## clean (10-10) surface of GaN, Ti atom (bonded to 4 N, and to N of the surface) of intact adsorbed Ti(NMe2)4, 1.01 nm⁻² coverage
r2SCAN ΔSCF on r2SCAN+rVV10 geometries results
remark: not checked against measurements; partly dissociated, with a bond stretched by over 18%; less sure, as electrons probably drifted into a level that the hole pulls down; less sure for a transition metal in a compound
core-level Ti 2p3/2 binding-energy shift (relative to Ti bonded to 4 N in gaseous Ti(NMe2)4): 0.97 eV
final-state (screening) part of the Ti 2p3/2 shift (relative to Ti bonded to 4 N in gaseous Ti(NMe2)4): -1.43 eV

## AlN(0001), with three F for every four top Al atoms, In atom (in C2H6In; bonded to 2 C, and to 2 F of the surface) of reacted InMe3 (split into C2H6In (on Al and F) and CH3 (on Al)), coverage 1.00 per nm²
PBEsol ΔSCF on r2SCAN+rVV10 geometries results
remark: not checked against measurements; the slab has an unscreened polarization field; other products may be lower
core-level In 3d5/2 binding-energy shift (relative to In bonded to 3 C in gaseous InMe3): 1.28 eV

## reaction Ir(EtCp)(CO)2* → Ir(cyclo[C(CHCH3)CHCHCHCH])(CO)2* + H* on Ir(111) precovered with 1.9 (EtCp) per nm², 1.61 nm² surface supercell
rev-vdW-DF2 results
remark: this method missed its lab check on clean surfaces' barriers
energy of the transition state relative to the gas-phase reactant: -2.50 eV
energy of the transition state less that on the clean surface, both relative to the gas: 0.56 eV

## baddeleyite-type hafnium oxide, point defect Pd_Hf, charge +2, spin 1, about C1 symmetry, nucleus: O with 1 Pd at 2.00 Å and 2 Hf at 2.29 to 2.39 Å, with the most spin
PBEsol on HSE06 geometries results
isotropic ¹⁷O hyperfine coupling a: -12.6 MHz
axial ¹⁷O hyperfine coupling b (A∥ = a + 2b): -34.5 MHz
quadrupole coupling eQVzz/h of ¹⁷O: -3.75 MHz
net spin on the atom (in its Voronoi cell): 0.567 electrons

## zincblende indium phosphide, point defect Os_In, most stable geometry for each charge state
HSE06 results
transition level above valence band (+1/0): 1.04 eV
pressure coefficient of the transition level's height above the valence band (+1/0): -10 meV/GPa
pressure coefficient of the transition level's depth below the conduction band (+1/0): 99 meV/GPa

## α-quartz SiO2(0001) slab with a geminal hydroxyl coverage of 9.7 OH/nm², ordered monolayer of the aminosilane C22H49NSi (O-H* + R-SiMe2(NMe2) → O-SiMe2R* + HNMe2, R = octadecyl)
r2SCAN+rVV10 on rev-vdW-DF2 geometries results
remark: not checked against measurements; a small difference, which magnifies errors
reaction energy per added molecule (on going from 2.44 to 3.25 per nm², negative if favourable): -1.0 eV

## bare W(110), band of the antisymmetric Mo-Cl stretch of Cl bonded to Mo and W (one mode per cell) at the reacting site before the step MoCl4* → MoCl3* + Cl* (earlier: MoCl5 dissociates at its bond to Cl), 1.1 nm² cell
rev-vdW-DF2 results
remark: not checked against measurements
infrared intensity (per cell, field normal to the surface): 0.0 km/mol

## diamond cubic silicon [Fd-3m, no. 227], N_i–As_Si center, total magnetic moment 1 μB for q = +1 and 0 μB for q = 0
HISS results
remark: one charge is never the lowest (negative U); this method missed its lab check
transition level above valence band (+1/0): 0.25 eV
transition level below conduction band (+1/0): 1.18 eV

## CH3C(CH2)NH2* on Al/Cu-terminated θ-CuAl2(101)
r2SCAN+rVV10//rev-vdW-DF2 results
remark: the same calculation in rev-vdW-DF2 missed its lab check on binding energies
harmonic free energy of adsorption at 10 Pa (200 °C): 0.07 eV
harmonic free energy of adsorption at 10 Pa (300 °C): 0.32 eV
harmonic free energy of adsorption at 10 Pa (400 °C): 0.57 eV

## a-InGaZnO (In:Ga:Zn = 4:1:1), Ga atom (bonded to 4 O; 2.87 Å from the defect) at interstitial H (charge -1; as a hydroxyl; nearest metals In at 2.6 Å, In at 2.7 Å, In at 2.7 Å, In at 2.7 Å and In at 2.7 Å)
r2SCAN results
remark: not checked against measurements; a learned potential made the glass; the structure isn't a minimum in HSE06; it may ionize in a larger cell; metals trap two of the electrons, and in HSE06 such forms are almost never as stable as charge +1; without the cell's charged background, about 0.2 eV higher per unit of positive charge; with the core hole its sign may differ
initial-state Ga 1s binding-energy shift (relative to its element's mean in the defect-free film): 0.03 eV
initial-state Ga 1s binding-energy shift (relative to the same atom without the defect): -0.10 eV

## B3-type Al0.75Sc0.25N with cation-site occupancies of 4.17% Mg and 4.17% Zr, σ = 0, single SQS configuration, Al32Sc12Zr2Mg2N48
r2SCAN results
remark: not checked against measurements
lattice constant a: 4.535 Å

## orthorhombic Hf0.5Zr0.5O2 between TiN(111) electrodes with 5.6 more O per nm², Hf atom (bonded to 6 O at 2.00 to 2.28 Å; 2.1 Å from the defect's centre; 2.8 Å into the orthorhombic Hf0.5Zr0.5O2 from the electrode's outer plane that the polarization points towards) at an O vacancy (3.9 Å into the orthorhombic Hf0.5Zr0.5O2 from the electrode's outer plane that the polarization points towards) in a stack
LAK ΔSCF on r2SCAN geometries results
remark: atoms' shifts narrowly missed their lab check; one small model of the interface; the oxide has a head-to-head domain wall; a final state screened by an electron from the metal, up to 1 eV under the poorly screened one; the oxide's binding energies are probably too high
difference of the Hf 4f binding energy from that of gaseous HfF4 (the solid's counted from the Fermi level, and the gas's from the vacuum level): -8.63 eV

## amorphous In-Ga oxide (In:Ga = 1:2), H atom (neighbours Ga at 1.63 Å (which has 4 O), Ga at 1.74 Å (4 O); nearest O at 2.28 and 2.47 Å) at an O vacancy holding one H (charge +1; as H on metal; the missing O was bonded to 3 Ga; nearest metals Ga at 1.7 Å, Ga at 1.9 Å, Ga at 2.2 Å, In at 3.2 Å and Ga at 3.7 Å)
HSE06 on r2SCAN geometries results
remark: such values missed their lab check, which had only other elements; a learned potential made the glass; includes a lasting rearrangement of the glass
quadrupole coupling C_Q of ²H: 0.064 MHz
field-gradient asymmetry η: 0.68

## gaseous Zr(vinyl)(NMe2)3⁺, doublet, rearranged, cation of: tris(dimethylamido)(vinyl)zirconium
ωB97X-D3(BJ) results
shortest Zr-C distance: 2.178 Å
shortest Zr-N distance: 1.997 Å

## amorphous Ga2O3, Ga atom (neighbours O at 1.82, 1.85, 1.96 and 1.97 Å; nearest metal Ga at 3.14 Å; 3.32 Å from the defect) at an O vacancy (charge +2; the missing O was bonded to 3 Ga; nearest metals Ga at 1.6 Å, Ga at 2.5 Å, Ga at 2.7 Å, Ga at 3.2 Å and Ga at 3.3 Å)
HSE06 on r2SCAN geometries results
remark: such values missed their lab check; a learned potential made the glass
quadrupole coupling C_Q of ⁷¹Ga: -22.7 MHz
field-gradient asymmetry η: 0.81

## c-boron arsenide, point defect Bi_B, total magnetic moment 1 μB for q = +1 and 0 μB for q = 0
r2SCAN results
remark: such barriers missed their lab check, and real ones can be far lower
classical capture barrier from the configuration-coordinate curves (hole capture at charge 0): 0.56 eV

## tetragonal ordered Mg0.5Zn0.5Se [P-4m2, no. 115], point defect Ni_Zn, ordered compound, μi set to the pure elements
HSE06 results
remark: a hybrid suits this metal reservoir poorly; not checked against measurements
formation energy with Fermi level in mid gap: 0.82 eV
most stable charge with Fermi level in mid gap: 0.00 e
formation energy with Fermi level at valence band top (charge 0): 0.82 eV
formation energy with Fermi level at valence band top (charge -1): 3.06 eV

## protonolysis reaction SiClI(CH3)2(g) + HI(g) → SiClI2CH3(g) + CH4(g)
PBE0-D3(BJ)//ωB97X-D3(BJ) results
reaction enthalpy at 298 K: -69.5 kJ/mol

## InAs:Al (F-43m, N_Al = 2.8×10²⁰ cm⁻³, 1.56% of In sites), non-SOC calculation, ordered array of charge-neutral dopants, undoped r2SCAN+rVV10 cell parameters
r2SCAN results
remark: the same calculation in HSE06 missed its lab check
calculated change in the band gap on doping (between the host-like band edges): 0.015 eV

## tetragonal tungsten disilicide (WSi2) [I4/mmm, no. 139], point defect Ga_Si
RPBE on r2SCAN geometries results
remark: not checked against measurements; may not be converged with the cell's size
solution energy (against bulk Ga and bulk Si): 0.48 eV

## zeta-niobium pentoxide, point defect Be_Nb
HSE06 results
remark: this charge state isn't settled
distance from the Be atom to its nearest neighbour, O (charge 0): 1.59 Å
displacement of the Be atom from the lattice site (charge 0): 0.95 Å
distance from the Be atom to its nearest neighbour, O (charge -3): 1.52 Å
displacement of the Be atom from the lattice site (charge -3): 0.97 Å

## cubic cobalt (Co) [Fm-3m, no. 225], point defect P_i, FM state, most stable position, P 6-fold coordinated to Co
RPBE results
Bader charge of P: -0.27 e
Bader volume of P: 11.5 Å³
magnetic moment of P: 0.04 μB
change in total magnetic moment from the perfect crystal: -4.3 μB

## V diffusion along the Σ7 (21-30)[0001] symmetric tilt grain boundary in hcp Ru
RPBE results
remark: the same calculation in r2SCAN missed its lab check
segregation energy from its most stable site in bulk Ru (negative if bound): -0.41 eV

## Ge(110) with top-site H termination (one H per top Ge atom) and 2.2 Br per nm² substituted for H, reaction H(surface) + 1/2 Br2(g) → Br(surface) + 1/2 H2(g), surface unit cell of 1.36 nm²
RPBE//r2SCAN+rVV10 results
remark: r2SCAN+rVV10 missed its lab check on metals
mean reaction energy (from zero up to this coverage): -1.09 eV

## hydroxylated monoclinic ZrO2(-111) with 2.3 singly coordinated (terminal) OH, 2.3 bridging OH and 2.3 H2O per nm², reaction O-H* + Ta(NMe2)5 → O-Ta(NMe2)4* + HNMe2 (first ligand exchange), surface cell area 1.33 nm²
r2SCAN+rVV10 results
Bader charge of the reacting H atom at the transition state: 0.60 e
Bader charge of the reacting Ta atom at the transition state: 2.74 e
Bader charge of the reacting N atom at the transition state: -1.22 e

## 4H-SiC [P63mc], Cl on C's site next to vanadium (V, which isn't a vacancy) on Si's site, in its lowest form at each charge
DD-r2SCAN results
remark: not checked against measurements
relaxation volume (charge +2, Fermi level at the valence band top): 13.7 Å³
relaxation volume (charge +2, Fermi level at the conduction band bottom): 14.6 Å³
slope of the formation energy with tensile biaxial strain in the (001) plane (charge +2, Fermi level at the valence band top): -550 meV/%
slope of the formation energy with tensile strain under uniaxial stress along [100] (charge +2, Fermi level at the valence band top): -219 meV/%

## amorphous gallium-zinc oxide (1:1 Ga:Zn), Ga atom (bonded to 4 O; 2.71 Å from the defect) at interstitial H (charge +1; as a hydroxyl; nearest metals Zn at 2.4 Å, Zn at 2.4 Å, Zn at 2.6 Å, Ga at 2.7 Å and Zn at 2.7 Å)
HSE06 on r2SCAN geometries results
remark: such values missed their lab check; a learned potential made the glass; includes a lasting rearrangement of the glass
quadrupole coupling C_Q of ⁷¹Ga: 9.8 MHz

## vitreous GeS2, reaction S-S + HBr → S-Br + H-S of one molecule with one S-S bond, typical homopolar bond of 2.06 Å, target S with 1 S and 1 Ge neighbours, departing S with 1 S and 1 Ge neighbours, making 94° with the bond
PBE0-D3(BJ) on r2SCAN+rVV10 geometries results
remark: a learned potential made the glass
calculated gap of the cell at Γ (before the molecule comes): 2.73 eV
calculated gap of the cell at Γ (with the molecule beside it, before it reacts): 2.73 eV
calculated gap of the cell at Γ (at the transition state): 2.70 eV
calculated gap of the cell at Γ (in the product): 2.71 eV

## wurtzite-phase ZnO(10-10), clean, band of the Mo-O stretch of O bonded to Mo (one mode per cell) at the reacting site after the step MoO2Cl2 → MoO2Cl* + Cl*, 1.3 nm² supercell
PBEsol results
remark: the product may have lower forms
mean length of the stretching bonds: 1.670 Å

## a free-standing (-111) film of 6 cation layers cut from monoclinic (P21/c) Hf0.5Zr0.5O2, Hf and Zr in alternate planes, with 2 H2O taken up on each face, doped with 1 La for Hf and 1 interstitial H per 44 Å² cell, dopants in the second cation layer at the face with the higher vacuum level before doping
LDA on r2SCAN+rVV10 geometries results
remark: the same calculation in r2SCAN+rVV10 missed its lab check
segregation energy from the film's middle (negative if favorable): -0.132 eV per La

## amorphous-phase InGaZnO4, O atom (neighbours In at 2.07 Å (which has 5 O), Zn at 2.08 Å (4 O), In at 2.12 Å (5 O); 2.0 Å from the defect) at an O vacancy with one H 3.5 Å away (charge -1; as H on metal; the missing O was bonded to 3 In and 1 Zn; the metals nearest to the vacant site are Zn at 1.5 Å, Zn at 1.7 Å, Zn at 1.8 Å, Zn at 2.4 Å and Zn at 3.2 Å)
LAK on r2SCAN geometries results
remark: such values missed their lab check; a learned potential made the glass; metals trap two of the electrons, and in HSE06 such forms are almost never as stable as charge +1; includes a lasting rearrangement of the glass; the sign means little, as η is near 1
quadrupole coupling C_Q of ¹⁷O: -2.17 MHz
field-gradient asymmetry η: 0.83

## rhombohedral perovskite lanthanum aluminate, Si_Al–Mg_Al center, charge state 0
r2SCAN results
Bader charge of O (one atom 3.7 Å from the defect's centre): -1.57 e
Bader charge of O (one atom 3.9 Å from the defect's centre): -1.51 e
Bader charge of La (one atom 4.6 Å from the defect's centre): 2.15 e